First-principles data

compound	space group	theory	enthalpy of mixing ΔH<sub>mix</sub> from the P21/c end members LiH<sub>4</sub>PCO<sub>3</sub> and LiH<sub>4</sub>AsCO<sub>3</sub> [meV/atom]
triclinic Li<sub>4</sub>H<sub>16</sub>As<sub>3</sub>PC<sub>4</sub>O<sub>12</sub>	P1, No. 1	r2SCAN+rVV10	0.468
monoclinic Li<sub>2</sub>H<sub>8</sub>AsPC<sub>2</sub>O<sub>6</sub>	P2<sub>1</sub>, No. 4	rVV10	0.816
triclinic Li<sub>4</sub>H<sub>16</sub>AsP<sub>3</sub>C<sub>4</sub>O<sub>12</sub>	P1, No. 1	r2SCAN+rVV10	0.465